Computed values

Task: estimate the DFT-r2SCAN result for Os in solid solution in Nb4N3 in I4/mmm (Δμ_i ≤ 0 and vacancy E_f ≥ 0 as the only bounds on the rich limits, no limits from other compounds) (remark: not checked against measurements).
Answer: equilibrium activation energy of diffusion as an interstitial, from its most stable site (Nb-rich) 6.30 eV and equilibrium activation energy of diffusion as an interstitial, from its most stable site (N-rich) 7.93 eV

Task: estimate the binary-encounter-Bethe (BEB) theory on G0W0 levels//ωB97X-D3(BJ) result for gaseous BFCl (name: chlorofluoroboron) (remark: not checked against measurements).
Answer: electron-impact ionization rate coefficient (Maxwellian electrons, kT = 2 eV) 1e-16 m³/s, electron-impact ionization rate coefficient (Maxwellian electrons, kT = 3 eV) 9.1e-16 m³/s, electron-impact ionization rate coefficient (Maxwellian electrons, kT = 5 eV) 6.5e-15 m³/s and electron-impact ionization rate coefficient (Maxwellian electrons, kT = 10 eV) 3.7e-14 m³/s

Q: What does r2SCAN+rVV10 with PBEsol's Born charges and ε∞ give for Ruddlesden-Popper Sr4Zr3O10 ((001) film at +2% biaxial strain, space group P21/c, the ideal Ruddlesden-Popper cell's axes a ≤ b, single domain at 0 K and fixed strain) (remark: not checked against measurements; the Ruddlesden-Popper cell can't hold tilts that may lower it)?
A: The mean static permittivity is 38.0, the static permittivity normal to the film is 19.5, the static permittivity along a is 47.2, the static permittivity along b is 47.2 and the static permittivity along c is 19.5.

Task: estimate the rev-vdW-DF2 on r2SCAN+rVV10 geometries result for the reaction W-O + H2S → W-SH + H-O of one molecule with one W-O bond in non-crystalline WO3 (at one 1.7 Å bond picked for a low product, with the attacked W bonded to 4 O, and the leaving O to 1 W) (remark: barely checked against measurements; a learned potential made the glass; its cells are open ones, with large voids; probably about 0.2 eV too low, to judge by coupled cluster on molecules; the search is unsure in glasses with a metal; the attacked bond doesn't fully break).
Answer: transition-state energy (relative to the free gas and the empty glass) 0.40 eV

Q: What does DFT-HSE06 give for Al replacing Sc next to N replacing O in cubic scandium(III) oxide (minimum-energy configuration at every charge state) (remark: the supercell may bias an open shell's anisotropy; not checked against measurements)?
A: The slope of the formation energy with tensile biaxial strain in the (001) plane (charge 0, minimum over orientations) is 53 meV/%, the slope of the formation energy with tensile biaxial strain in the (001) plane (charge 0, maximum over orientations) is 105 meV/%, the slope of the formation energy with tensile strain under uniaxial stress along [110] (charge 0, minimum over orientations) is 4 meV/% and the slope of the formation energy with tensile strain under uniaxial stress along [110] (charge 0, maximum over orientations) is 41 meV/%.

Task: estimate the r2SCAN+rVV10 result for the band of the rock of CH3 bonded to Ga (mixed with the rock of CH3 bonded to Al; 2 modes per cell) at the reacting site before the step AlMe2* → AlMe* + Me* (earlier: AlMe3 monomer dissociates at its bond to Me) on clean a-InGaZnO4 (A_cell = 1.2 nm²) (remark: not checked against measurements; one small patch, and a learned potential made the glass).
Answer: infrared intensity (per cell, field normal to the surface) 8.1 km/mol

Q: What does PBE0-D3(BJ)//ωB97X-D3(BJ) give for the protolysis reaction RuF5(g) + HN(CH3)2(g) → Ru(N(CH3)2)F4(g) + HF(g) (remark: the same calculation in ωB97M-V missed its lab check on transition metals' reaction enthalpies)?
A: The reaction enthalpy at 298 K is -147.5 kJ/mol.

Task: estimate the rev-vdW-DF2 result for an ordered monolayer of the alkene C6H12 (C-H* + R-CH=CH2 → C-CH2CH2R*, R = butyl) on diamond(111) with complete H termination of the top C atoms, one H each (packing density 4.56 molecules/nm², 1 per supercell) (remark: not checked against measurements).
Answer: reaction energy per molecule (from the uncoated surface and the gas, negative if favourable) -0.66 eV and reaction energy per area (from the uncoated surface and the gas, negative if favourable) -3.0 eV/nm²

Q: What does DFT-HSE06 give for Nb replacing Hf next to a N interstitial defect in monoclinic hafnium dioxide in P21/c (charge -1, spin 1/2, about C1 symmetry, nucleus: Hf with 7 O at 2.03 to 2.86 Å and 1 N at 2.18 Å, 3.53 Å from the atom with the most spin) (remark: hardly checked against measurements for such a metal; this charge is never the stable one; the isotropic part lacks core polarization)?
A: The isotropic ¹⁷⁷Hf hyperfine coupling a is 27.6 MHz and the axial ¹⁷⁷Hf hyperfine coupling b (A∥ = a + 2b) is 0.72 MHz.

Task: estimate the DFT-r2SCAN result for a Zn atom (bonded to 4 O; 3.45 Å from the defect) at interstitial H (charge +1; as a hydroxyl; nearest metals Zn at 2.4 Å, Zn at 2.4 Å, Zn at 2.4 Å, Ga at 2.6 Å and Zn at 2.8 Å) in amorphous gallium zinc oxide with an atomic Ga:Zn ratio of 1:2 (remark: not checked against measurements; a learned potential made the glass; includes a lasting rearrangement of the glass; without the cell's charged background, about 0.2 eV higher per unit of positive charge; with the core hole its sign may differ).
Answer: initial-state Zn 1s binding-energy shift (relative to its element's mean in the defect-free film) -0.36 eV and initial-state Zn 1s binding-energy shift (relative to the same atom without the defect) 0.08 eV

Task: estimate the rev-vdW-DF2 result for As on Se's site in free-standing monolayer GaSe (remark: such values missed their lab check).
Answer: transition level above valence band (+1/0) -0.10 eV, transition level below conduction band (+1/0) 1.96 eV, transition level relative to the vacuum level (+1/0) -6.11 eV, transition level above valence band (0/-1) 0.78 eV, transition level below conduction band (0/-1) 1.09 eV and transition level relative to the vacuum level (0/-1) -5.24 eV

Q: What does DFT-PBEsol give for Cu diffusion along the Σ13 (510)[001] symmetric tilt grain boundary in fcc Al (remark: the same calculation in r2SCAN missed its lab check)?
A: The energy of the substitutional Cu above the most stable state of Cu there is 0.00 eV, the energy of the pair of substitutional Cu and a vacancy on Al sites above the most stable state of Cu there is 0.22 eV and the energy of the Cu interstitial or interstitialcy above the most stable state of Cu there is 0.10 eV.

Q: What does HSE06 (partly with r2SCAN force constants) + T-matrix and Boltzmann transport give for Sn replacing C in β-carborundum (q = +2, S = 2/2, without phonon–carrier scattering, n_def = 1×10²⁰ cm⁻³) (remark: the same calculation in r2SCAN missed its lab check on dopants that give free carriers; the defect's scattering is probably a little low; leaves out scattering by the defect's spin or reorientation; rough, as its electronic state depends on the k-points)?
A: The mean phonon-defect scattering rate (2 THz) is 3.2 ns⁻¹, the mean phonon-defect scattering rate (3 THz) is 400 ns⁻¹, the mean phonon-defect scattering rate (4 THz) is 280 ns⁻¹, the mean phonon-defect scattering rate (6 THz) is 150 ns⁻¹, the mean phonon-defect scattering rate (8 THz) is 220 ns⁻¹ and the mean phonon-defect scattering rate (12 THz) is 150 ns⁻¹.

Task: estimate the r2SCAN molecular dynamics result for the recoil ejection of N from the surface of bare β-Mo2N(001) (kick along the outward normal to the N atom, which has 5 N-Mo bonds to the surface and is outermost, 1.44 nm² cell at 0 K, one trajectory after a recoil of 8.748 eV).
Answer: magnetic moment within the N's atomic spheres (at 5 fs) 0.00 μB, magnetic moment within the N's atomic spheres (at 10.57 fs) 0.00 μB, magnetic moment within the N's atomic spheres (at 16.21 fs) 0.00 μB, magnetic moment within the N's atomic spheres (at 25.56 fs) 1.34 μB, magnetic moment within the N's atomic spheres (at 39.62 fs) 1.67 μB and magnetic moment within the N's atomic spheres (at 56.46 fs) 1.81 μB

Q: What does DFT-r2SCAN give for polar orthorhombic (Pca21) ZrO2 with Sr on 6.25% of the cation sites and W on 6.25% of the cation sites (stress-free, one quasi-random Zr28Sr2W2O64 cell, lowest unconstrained path found for polarization reversal in 32 formula units) (remark: not checked against measurements; its saddle is one of uniform reversal)?
A: The switching barrier is 1.6 meV per formula unit.

Task: estimate the RPBE-D3//r2SCAN+rVV10 result for ZnEt2 adsorbed on Ge(100)-(2×1), with one SH and one H on each dimer, and every SH on the same side of the row (coverage 0.78 per nm², reacted: split into ZnC2H6S (with SH from the surface, unbound) and C2H5 (on Ge), 1 Zn-C bond opened) (remark: not checked against measurements; other products may be lower).
Answer: reactive adsorption energy from the gas (negative if exothermic) -0.89 eV

Task: estimate the r2SCAN-D4/SMD//B3LYP-D4 result for HF-assisted aqueous H2O2 oxidation of Si-H in the Si(SiH3)2(OH)-H model cluster of silicon (3 further explicit H2O molecules, [etchant] 1 M, preassociated, alternative path, multistep oxidation pathway) (remark: this method missed its lab check).
Answer: Gibbs energy barrier at 25 °C (largest rise from the reactants or any minimum reached first) 66.8 kJ/mol

Task: estimate the DFT-r2SCAN result for an unsupported (11-20) film with a thickness of 1.2 nm, made of Ni2Al3 in P-3m1 (conduction along [0001] at 300 K, 6 atomic planes thick) (remark: not checked against measurements).
Answer: ballistic conductance per width 8.55 G₀/nm, ballistic conductance per cross-sectional area 0.552 ×10¹⁵ S/m², ratio to the bulk's ballistic conductance per area 1.29 and ratio to the bulk's conductivity (at the same constant relaxation time) 1.05

Task: estimate the PBEsol on HSE06 geometries result for N on O's site next to interstitial F in monoclinic ZrO2 in P21/c (charge -1, spin 1/2, on the O site with 3 Zr at a mean 2.09 Å, about C1 symmetry, nucleus: Zr with 6 O at 2.05 to 2.32 Å and 1 N at 2.18 Å, 2.18 Å from the atom with the most spin) (remark: this charge is never the stable one; the isotropic part is numerically unsure by about 3 MHz; the isotropic part lacks core polarization).
Answer: isotropic ⁹¹Zr hyperfine coupling a 7.32 MHz

Q: What does r2SCAN ΔSCF on r2SCAN+rVV10 geometries give for an S atom (in Cl2S, which has no bond to the surface; bonded to 2 Cl) of reacted SOCl2 (split into Cl2S (with no bond to the surface) and O (on Si)) on Si(100)-(2×1), with one Cl on each dimer atom (coverage 0.85 per nm²) (remark: not checked against measurements; other products may be lower)?
A: The initial-state part of the S 2p3/2 shift (relative to S bonded to O and 2 Cl in gaseous SOCl2) is -2.64 eV.

Q: What does RPBE give for an intact C–O bond near the interface between SiO2 and 4H-SiC(1-100) (0.4 Å into the amorphous SiO2 from interface 1, total charge 0, reaction: C-O + H2O → C-OH + H-O) (remark: one path at one site in one model; may include a change elsewhere in the stack; the products have a lower arrangement; not checked against measurements)?
A: The reverse barrier is 1.32 eV.

Task: estimate the rev-vdW-DF2 result for SiH2CH3 adsorbed on Si-terminated tetragonal WSi2(112) precovered with 4.0 N(CH3)2 per nm² (1.24 nm² cell) (remark: this method missed its lab check on clean surfaces).
Answer: formation energy (against CH4(g), SiH4(g) and H2(g)) -0.14 eV

Task: estimate the DFT-HSE06 result for Co on Ti's site in anatase TiO2 in I41/amd (charge -1, spin 2, about Cs symmetry, nucleus: O with 2 Ti at 1.86 to 1.94 Å and 1 Co at 1.99 Å, 1.99 Å from the atom with the most spin, mean of 2 alike).
Answer: principal ¹⁷O hyperfine value (smallest in size) -12.9 MHz, principal ¹⁷O hyperfine value (middle in size) -15.6 MHz, principal ¹⁷O hyperfine value (largest in size) -23.0 MHz and core-polarization part of the isotropic ¹⁷O hyperfine coupling 2.73 MHz

Q: What does rev-vdW-DF2 + harmonic transition-state theory give for inward diffusion of B at the Al-terminated θ-CuAl2(001) surface (1.4 B atoms/nm², from its most stable site up to 2.15 Å deep to that 2.15 to 5 Å deep) (remark: not checked against measurements)?
A: The log10 of the rate constant in s⁻¹ (200 °C) is 9.4, the log10 of the rate constant in s⁻¹ (300 °C) is 10.0 and the log10 of the rate constant in s⁻¹ (400 °C) is 10.5.